bare c(4×4)β-reconstructed GaAs(001) surface, reaction CCl4(g) → CCl3* + Cl* (dissociative adsorption) at the two atoms of one dimer (bare As and bare As), dimer at the centre of its block, simulation cell of 1.28 nm² by r2SCAN+rVV10 (remark: this method missed its lab check on barriers; its electronic state is in doubt; the path was followed in a higher electronic state; the saddle may be that of another motion) -> Ea from the adsorbed state 1.14 eV, apparent barrier referenced to separated reactants 0.73 eV, activation energy for the back reaction 0.88 eV, overall barrier height, largest energy difference between any state and a later, higher one 1.14 eV
4H-silicon carbide in P63mc, defect pair of fluorine in an interstitial position and silicon-site aluminum, 4H polytype, charge -1, spin 1/2, on the hexagonal site of Si, about C1 symmetry, nucleus: C with 3 Si at 1.85 to 1.87 Å and 1 Al at 1.94 Å, 3.4 Å from the atom with the most spin by HSE06 (remark: this charge is never the stable one) -> ¹³C hyperfine A-tensor eigenvalue closest to zero 7.69 MHz, middle principal component of the carbon-13 HFC tensor (ordered by magnitude) 7.74 MHz, largest-magnitude principal component of the carbon-13 HFC tensor 19.1 MHz, core-polarization correction to the ¹³C Fermi-contact hyperfine coupling -3.81 MHz
wurtzite aluminum nitride in P63mc, aluminum-site silver, charge +1, spin 3/2, about C3v symmetry, nucleus: Al with 4 N at 1.88 to 1.89 Å, 3.14 Å from the atom with the most spin, mean of 3 alike by DD-PBE0 on HSE06 geometries -> ²⁷Al quadrupolar coupling constant 3.24 MHz, spin density integrated over the atom's Voronoi cell 0.002 electrons
diamond (carbon), defect pair of a substitutional tin impurity and a substitutional boron impurity, charge 0, spin 1/2, about C3v symmetry, nucleus: C with 4 C at 1.52 to 1.55 Å, 2.21 Å from the atom with the most spin, mean of 3 alike by HSE06 -> ¹³C isotropic hyperfine parameter a_iso 36.9 MHz, ¹³C anisotropic hyperfine parameter b (A∥ = a + 2b) 5.34 MHz, spin density integrated over the atom's Voronoi cell 0.043 electrons, net s-electron spin within the atom's projector augmented-wave sphere 0.006 electrons, local p-channel spin population (PAW-sphere projection) 0.024 electrons
Si dangling bond (backed by three N) with the Si replaced by P, near the interface of Si3N4 on the polar faces of Al0.25Ga0.75N, N-face (000-1) Al0.25Ga0.75N/a-Si3N4 interface 2, 5.1 Å into the Si3N4 by HISS (remark: one site in one model; the same calculation in HSE06 missed its lab check) -> 0/-1 trap level above the Al0.25Ga0.75N valence band edge 3.94 eV, -1/-2 trap level above the Al0.25Ga0.75N valence band edge 4.42 eV
monoclinic hafnium oxide in P21/c, defect pair of an oxygen vacancy and hafnium-site barium, O site with Hf coordination number 3 and average bond distance 2.08 Å, supercell moment 0 μB for charge -2, 1 μB for charge -3 by r2SCAN + one-dimensional multiphonon theory with HSE06 coupling (remark: a lower electronic state was found; one charge would lose its carrier to a band; such values missed their lab check badly, and real capture can be far faster) -> σn(T = 300 K) for direct multiphonon capture of an electron at a defect of charge -2 1e-22 cm²
interstitial H near the interface of ZrO2/SiO2 on Si(001), 1.4 Å into the amorphous ZrO2 from interface 3, the second interface of SiO2 with ZrO2, bonded to 1 O at charge +1, bonded to 2 Zr at charge -1, Fermi level at the VBM of Si, against H2 molecules by r²SCAN (remark: one site in one model; not converged with the cell's size; not checked against measurements) -> E_f (q = -1) 0.44 eV
zinc-blende gallium phosphide, defect pair of phosphorus-site oxygen and phosphorus-site nitrogen, charge +1, Cs symmetry, local vibrational mode: the 4th highest of 6, shared by the defect's N and O by r²SCAN (remark: may lie within the host's longitudinal optical band) -> Δω_harm (¹⁴N → ¹⁵N at the defect N) -5.0 cm^-1, harmonic ¹⁶O → ¹⁸O isotope shift for the defect O atom -17.0 cm^-1
Cd-doped layered hexagonal ZnO (8.33% of cation sites, layers held flat), wz (0001) in-plane lattice, ε∥ = +1%, 1 SQS, Zn44Cd4O48 by r²SCAN (remark: not checked against measurements) -> energy difference from the wurtzite film, E − E_film(wurtzite) 194.1 meV per formula unit
cleavage of Al(CH3)2Cl* into Al(CH3)2* + Cl* on an Al3Ti(110) slab terminated by Al and pre-covered by 3.6 N(CH3)2 per nm², in-plane cell area 1.4 nm² by rev-vdW-DF2 (remark: this method missed its lab check on clean surfaces' barriers; an adsorbed state may be short-lived; the layer rearranges into a higher form than its reference, and a lower one may exist) -> forward barrier Ea,fwd, referenced to the adsorbed reactant 0.37 eV
ordered Mg0.5Zn0.5O in Pmc21, nickel in an interstitial position, chemically ordered alloy by r²SCAN -> nearest-neighbour Ni–O distance, charge state +2 2.06 Å, nearest-neighbour Ni–O distance, charge state +1 1.81 Å
reaction RhF6* → RhF5* + F* on Si-terminated MnP-type RhSi(011) (axes b < a < c) precovered with 12.6 Si per nm², in-plane cell area 1.58 nm² by harmonic transition-state theory on RPBE//rev-vdW-DF2 (remark: the surface itself rearranges; the layer rearranges into a higher form than its reference, and a lower one may exist; an adsorbed state may be short-lived; it may split as it lands; the search may have missed a lower arrangement of the layer; no saddle was found on the path; may be too fast, as any rise to the separated fragments isn't counted; further bonds break past the saddle) -> log10 of the rate constant of the forward reaction in s⁻¹ at 200 °C 12.9, log10 of the rate constant of the forward reaction in s⁻¹ at 300 °C 13.0, log10 of the rate constant of the forward reaction in s⁻¹ at 400 °C 13.1
activated complex in the gas-phase protolytic reaction between Zr(CH3O)Cl3 and CH3OH that yields Zr(CH3O)2Cl2 and HCl, reaction path with 2S+1 = 1 by ωB97X-D3(BJ) -> breaking Zr–Cl bond length 2.86 Å, Zr-Cl Mayer bond order (breaking bond) 0.34, breaking H–O bond length 1.47 Å, H-O Mayer bond order (breaking bond) 0.17, length of the forming Zr–O bond 2.01 Å, Mayer bond order of the incipient Zr···O bond 0.72
ordered Hf0.5Zr0.5O2 in Pc, defect pair of zirconium-site lanthanum and oxygen-site carbon, alloy with ordered site occupancies, energetically preferred defect structure taken separately for each charge by HSE06 (remark: not checked against measurements) -> lowest eigenvalue of the elastic dipole tensor in charge state +1, with the Fermi level at the VBM (positive for lattice expansion) 11.3 eV, middle of the three eigenvalues of the elastic dipole P, charge state q = +1, Fermi level pinned at the VBM, P > 0 for expansion 18.0 eV, P_max(q = +1, EF = E_VBM), largest eigenvalue of the elastic dipole tensor (positive = expansion) 36.3 eV
tungsten in Im-3m, random substitution of tungsten by tantalum, concentration of 12.0 per 100 host sites, no thermal vibrations, isotropic average by r2SCAN + Kubo-Greenwood on PBEsol geometries (remark: the extrapolation to zero broadening is over 20% unsure; spin-orbit coupling, which is left out, would probably raise it) -> ρ0 4.4 micro-ohm cm, concentration-normalised residual resistivity of the defects 0.37 μΩ cm per % of sites
(110)-oriented germanium in which every top surface atom carries one H atom, etch step Cl2(g) → Cl (on a further Ge) + Cl (on the site's own Ge and its neighbour Ge), with the surface's Ge-Ge and Ge-Ge (the named bond) parted (the first reaction of Cl2 near the Ge-Ge chain bond of (*Ge)(*GeH)2GeCl), simulation cell of 1.36 nm² by r2SCAN+rVV10 (remark: not checked against measurements) -> reactant adsorption energy (negative if bound) -0.28 eV, product energy relative to the separated reactants -0.74 eV